tetragonal YCoRhB2C (I-4m2) | hybrid DFT (HSE06) | theoretical Eg 0.00 eV
tetragonal SnGe4Si (I-4m2), (1 0 0)-oriented surface, 6.1-Å-thick slab passivated with hydrogen | DFT-PBEsol | surface energy γ relative to the bulk crystal and gas-phase H2 0.332 J m⁻²
BaIr2BP (I4mm) | DFT (r2SCAN) | density of states within about 0.4 eV of the Fermi energy 0.257 states/eV per atom
γ-Nb4N3 (I4/mmm) | optB88-vdW | density of states within about 0.4 eV of the Fermi energy 0.406 states/eV per atom
orthorhombic MgHf2O5 (Cmcm), (0 0 1)-oriented surface, film thickness 15.5 Å | HSE06@PBE | CBM depth below vacuum 1.46 eV
TiMo5IrAg (Pmm2), Pb substituting for Ag, 1 in 4 | DFT-PBEsol | density of states within about 0.4 eV of the Fermi energy 0.992 states/eV per atom
sulvanite-type Cu3VSe4, neutral vanadium-on-Cu antisite, 32-atom supercell | DFT-PBEsol | average nearest-neighbor outward relaxation at the defect site 0.011 Å | largest displacement of a host atom 0.039 Å
β-B3Si, B-site N (site 4 of 4), 1 in every 24 substituted | DFT-PBEsol | substitution energy 2.88 eV
orthorhombic Ca2CoCuN2 (Pmmm), neutral Co vacancy defect, 24-atom supercell | DFT (r2SCAN) | average nearest-neighbor outward relaxation at the defect site 0.020 Å | largest displacement of a host atom 0.110 Å
SrHN (Cmcm), (001) surface, 13.6 Å film | optB88-vdW | CBM depth below vacuum 1.67 eV
trigonal BaCa2MgSn2O8 (P-3) | MACE-MPA-0 (machine-learned potential) | maximum phonon frequency at Γ (simulation cell) 714.9 cm^-1
tetragonal IrZn8 (I4/mmm) | PET-MAD-S 1.6 (machine-learned potential) | enthalpy of formation -0.10 eV/atom